{"formula": "an In vacancy near the interface of Al2O3 on cation-terminated In0.5Ga0.5As(001)", "case": "6.4 Å into the In0.5Ga0.5As from interface 2, the lower cation-terminated (001) face of In0.5Ga0.5As against Al2O3, at a site bonded to 4 As", "xc": "hybrid DFT (HSE06)", "remark": "one site in one model; a metastable level; the defect moves or rebonds away from this site; this method missed its lab check; includes rebonding", "trap energy E_T − E_v in In0.5Ga0.5As band-edge reference, vertical transition 0 → -1 [eV]": 0.81, "lattice relaxation energy following the vertical 0 → -1 transition [eV]": 0.51, "trap energy E_T − E_v in In0.5Ga0.5As band-edge reference, vertical transition -1 → 0 [eV]": -0.16, "lattice relaxation energy following the vertical -1 → 0 transition [eV]": 0.47, "ΔQ between the relaxed geometries of charge states 0 and -1 [amu^½ Å]": 25.8}